cubic Ta (space group Im-3m, cubic), step along [001] on the (110) surface, unreconstructed monatomic step, vicinal (320) surface, terrace width 11.6 Å, Ta atom with coordination number 13 (cutoff 3.41 Å) by PBEsol => outward displacement from the bulk site (normal to the vicinal surface) -0.03 Å, mean change in its bond lengths from the bulk -0.8 %, centre of its occupied d states (relative to the Fermi level) -1.84 eV
reaction 3/4 RhSi(s) + SiHCl3(g) → 1/4 Rh3Si4(s) + 3/4 SiCl4(g) + 1/2 H2(g) by optB88-vdW//rev-vdW-DF2 (remark: not checked against measurements) => electronic reaction energy 0.02 eV, reaction free energy with each gas at 1 bar (200 °C) -0.05 eV, reaction free energy with each gas at 1 bar (300 °C) -0.06 eV, reaction free energy with each gas at 1 bar (400 °C) -0.07 eV
gas-phase formation of the bare Ag⁺ ion via e⁻ + Ag(NH3) → Ag⁺ + NH3 + 2e⁻ by CCSD(T)//ωB97X-D3(BJ) (remark: not checked against measurements) => thermochemical threshold energy at 0 K 7.79 eV
an extra Al atom in amorphous Ru50Ti50, relaxed from the largest voids, mean over sites by PBEsol on r²SCAN geometries (remark: not checked against measurements; a learned potential made the glass; the glass settled further at some sites) => solution energy (against bulk Al) -1.14 eV
calcium-doped HfO2, monoclinic P21/c polymorph, 3.12% cation-site substitution, 1.56% of O sites vacant as compensation, film constrained in plane to the (001) net of the polar phase, biaxially strained by -1%, own lowest-energy orientation, alloy modeled by one Hf31CaO63 SQS by r²SCAN+rVV10 (remark: not checked against measurements) => mean static permittivity (at fixed strain) 16.6, static permittivity normal to the film (at fixed strain, with its long axis along the film's normal and its twofold axis in the film's plane) 14.4, mean optical permittivity 4.55, lowest principal static permittivity (at fixed strain) 14.0, middle principal static permittivity (at fixed strain) 17.7, highest principal static permittivity (at fixed strain) 18.3
Sn-doped rutile TiO2 (1 Sn replacing Ti in 16 formula units), fully optimized at 0 GPa by PBEsol (remark: not checked against measurements) => energy relative to 0.937 rutile TiO2 + 0.063 rutile SnO2 21.5 meV per formula unit
Rh(acac)3 on the hydroxylated α-Al2O3(0001) surface with 15.3 bridging OH per square nanometre, associative (non-dissociative) adsorption at 0.73 nm⁻² by r²SCAN+rVV10 (remark: not checked against measurements) => adsorption energy (negative if bound) -0.91 eV
B1-phase AlN with Zn occupying 25% and W occupying 8.33% of cation sites, stress-free, Al32Zn12W4N48 SQS supercell, one configuration by PBEsol (remark: not checked against measurements) => lattice constant a 4.152 Å
antiparallel SnS2 homobilayer with the stacking sequence AbC AcB, +4% equibiaxial strain, bottom-up stacking notation, uppercase anions by rev-vdW-DF2 (remark: not checked against measurements) => electrostatic potential step (vacuum above minus below) 35.5 mV, interlayer shear mode of rigid layers 23.1 cm-1, interlayer breathing mode of rigid layers 33.5 cm-1, mean electrostatic potential at the upper layer's atoms minus the lower's 35.5 mV
amorphous In-Ga oxide (In:Ga = 1:2), metal with a share of the trapped electrons at an O vacancy holding one H (charge -1; with two electrons trapped on metals) by LAK ΔSCF on r²SCAN geometries (remark: not checked against measurements; a learned potential made the glass; some sites may ionize in a larger cell; most sites are probably less stable than at charge +1) => scatter (1σ) of the core-level In 3d binding-energy shift (over 8 sites where that is In) 0.42 eV
cubic NiAl (space group Pm-3m, cubic), Fe diffusion via vacancies, at an Al lattice site with a paired Al vacancy, rich limits bounded by the pure elements or by spontaneously forming vacancies, no competing compounds included by RPBE on r²SCAN geometries (remark: the same calculation in r2SCAN missed its lab check; diffusion in real samples may be far faster) => activation energy of diffusion with equilibrium vacancies (Ni-rich) 2.79 eV, activation energy of diffusion with equilibrium vacancies (Al-rich) 3.83 eV
SiH3I on CsCl-structured RuSi(110), mixed Ru/Si termination by optB88-vdW//rev-vdW-DF2 (remark: the same calculation in rev-vdW-DF2 missed its lab check on binding energies; a pose with a barely broken bond is lower; some starts fell apart, so it may be short-lived) => harmonic free energy of adsorption at 10 Pa (200 °C) -0.35 eV, harmonic free energy of adsorption at 10 Pa (300 °C) -0.09 eV, harmonic free energy of adsorption at 10 Pa (400 °C) 0.16 eV
gas-phase reaction Ir(EtCp)(chd) + NH3 → Ir(NH2)(chd) + EtCpH, chd: 1,3-cyclohexadiene by r²SCAN-D4//PBE0-D3(BJ) (remark: not checked against measurements; the saddle lies below the separated products; the barrier from the reactants' complex may be much higher) => activation enthalpy at 298 K (one step, from separated reactants) 127.6 kJ/mol
methylated amorphous SiO2 (a model of SiOCH), with 2.8 Si-CH3 and 1.4 OH per nm², SiHCl3 adsorbed, 1.45 nm² cell, gas at 10 Pa by transition-state theory on optB88-vdW//r²SCAN+rVV10 (remark: not checked against measurements; one patch of a glass that a learned potential made; the slab may have a lower form) => log10 of the equilibrium fractional coverage by the intact molecule, ignoring reactions (250 °C) -6.4
aqueous cleavage of the Si-O bond of Si(C3H7)(OH)2-OSiH3 (a cluster model of a low-k film or a silane's monolayer) by acid hydrolysis with H3O⁺, 3 extra explicit H2O, [etchant] = 1 M, associative pathway by r²SCAN-D4/SMD//B3LYP-D4 (remark: this method missed its lab check; probably too high, as the hydronium must stay beside the bond) => Gibbs energy barrier at 25 °C (largest rise from the reactants or any minimum reached first) 88.9 kJ/mol, log10 of the Eyring rate per bond in s⁻¹ (25 °C, 1 mol/L of etchant) -2.8
underdense amorphous InGaZnO4 of density 4.75 g/cm³, O atom (neighbours Zn at 1.96 Å (which has 4 O), In at 2.28 Å (5 O), In at 2.30 Å (6 O), In at 2.31 Å (3 O); 3.04 Å from the defect) at an O vacancy holding one H (charge -1; as H on metal; the missing O was bonded to 2 In and 1 Zn; nearest metals In at 1.4 Å, In at 2.4 Å, Zn at 2.6 Å, Ga at 3.1 Å and In at 3.7 Å) by HSE06 ΔSCF on r²SCAN geometries (remark: not checked against measurements; a learned potential made the glass; metals trap two of the electrons, and in HSE06 such forms are almost never as stable as charge +1; without the cell's charged background, about 0.2 eV higher per unit of positive charge) => core-level O 1s binding-energy shift (relative to its element's mean in the defect-free film) -0.92 eV